DFT-LDA run on monoclinic Li₂ThS₃ (space group C2/m, no. 12) finished: 58.4 nm reflectivity calculated with time-dependent DFT = 3.8 %, 30.4 nm reflectivity calculated with time-dependent DFT = 0.40 %, TDDFT absorption depth at 58.4 nm = 18.8 nm, TDDFT absorption depth at 30.4 nm = 56.1 nm
HSE run on cubic Cs₄B₆Sb₁₁ (space group F23, no. 196) finished: computed electronic band gap = 1.1 eV
r²SCAN run on CsTi2SbO6 (space group R3) finished: volume = 18 Å^3/atom
r²SCAN run on monoclinic Zr₄TiSnO₁₂ (space group P2₁, no. 4) finished: G-modulus = 64 GPa, E-modulus = 171 GPa
r2SCANh run on orthorhombic BaTi₂O₃F₄ (space group Fmm2, no. 42) finished: clamped-ion dielectric permittivity ε(∞) = 3.34, lowest Γ-point optical vibrational wavenumber = 85 cm-1, highest zone-centre phonon wavenumber with the longitudinal-optical (LO) correction = 920 cm-1
r²SCAN run on ScMn2Co4Ga (space group P4/mmm), (112) surface finished: WF = 4.1 eV
HSE06+D3 run on orthorhombic TeOBr₂ (space group Imm2, no. 44) finished: ΔEf = -0.4 eV atom⁻¹
HSE run on NaLaSn2(P2Se6)(P2S6) (space group P1) finished: computed direct band gap = 2.70 eV, computed band gap in the presence of spin-orbit coupling = 2.56 eV
r²SCAN run on rhombohedral CuSc₃Zr₄N₈ (space group R3̄m, no. 166) finished: volume = 12 Å^3/atom
r2SCAN+rVV10 run on CsTaTe3 (space group P63/mmc) finished: ΔEf = -0.7 eV atom⁻¹
r²SCAN run on monoclinic MgAlSiP₃ (space group Cm, no. 8), temperature: 300 finished: r2SCAN-BTE phonon thermal conductivity at 300 K, maximised over all directions = 42.78 W/m·K, directionally averaged lattice thermal conductivity κl at 300 K for a monoisotopic composition (Peierls–Boltzmann equation, r2SCAN) = 36.52 W/m·K, 4ph scattering rate Γ_4ph normalised by the total rate for heat-carrying modes at 300 K (BTE with r2SCAN force constants) = 6.9 %, r2SCAN BTE mean free path Λ50 at 50% thermal conductivity accumulation at 300 K = 154.8 nm, κph,a (300 K, r2SCAN BTE) = 33.49 W/m·K, BTE-calculated b-direction phonon thermal conductivity κph at 300 K in r2SCAN = 42.78 W/m·K
r²SCAN run on orthorhombic GdMnFeO₅ (space group Pbam, no. 55) finished: G-modulus = 84 GPa, E-modulus = 218 GPa